{"compound": "Ac2SiBr2", "space_group": "P-3m1", "system": "sheet, 3 layers", "method": "r2SCAN+D3(BJ)", "valence band maximum below the vacuum level [eV]": 4.74}
{"compound": "NaGeP", "space_group": "P6_3mc", "system": "(11-20) slab, 7.2 Å thick film", "method": "PBEsol", "valence band maximum below the vacuum level [eV]": 3.71}
{"compound": "ordered InGaS1.5Te1.5", "system": "sheet", "method": "HSE06", "remark": "doubtful", "valence band maximum below the vacuum level [eV]": 5.39}
{"compound": "GaAl4P2Sb3", "space_group": "Cm", "system": "(010) surface, 4.2 Å film", "method": "r2SCAN+rVV10", "valence band maximum below the vacuum level [eV]": 5.52}
{"compound": "Hf2SnS6", "system": "neutral vacancy on the Hf sublattice in a sheet, simulation box of 36 atoms", "method": "r2SCAN", "valence band maximum below the vacuum level [eV]": 6.74}
{"compound": "Li2PtF6", "space_group": "P4_2/mnm", "system": "(100) slab, 4.6 Å thick film", "method": "PBEsol", "valence band maximum below the vacuum level [eV]": 8.10}
{"compound": "Hf3Pt2Se10", "space_group": "C2/m", "system": "sheet, 1 ML", "method": "vdW-DF-C09", "valence band maximum below the vacuum level [eV]": 5.46}
{"compound": "Ba2SnBi2", "space_group": "Cmc2_1", "system": "(100) slab, 7.0 Å thick film", "method": "HSE06", "remark": "doubtful", "valence band maximum below the vacuum level [eV]": 2.99}
{"compound": "FrGaP", "space_group": "Immm", "system": "(100) surface, 3.9 Å film", "method": "r2SCAN", "valence band maximum below the vacuum level [eV]": 3.67}
{"compound": "ordered Ga0.2Al0.8As0.6Sb0.4", "space_group": "I-4m2", "system": "(100) slab, 8.3 Å thick film", "method": "PBEsol", "valence band maximum below the vacuum level [eV]": 4.93}
{"compound": "ordered CuIn0.5Ga0.5SeTe", "space_group": "C2", "system": "(100) slab, 8.8 Å thick film", "method": "PBEsol", "valence band maximum below the vacuum level [eV]": 4.69}
{"compound": "Cu2HfS2Se", "space_group": "C2/m", "system": "(001) slab, 13.3 Å thick film", "method": "HSE12", "valence band maximum below the vacuum level [eV]": 5.26}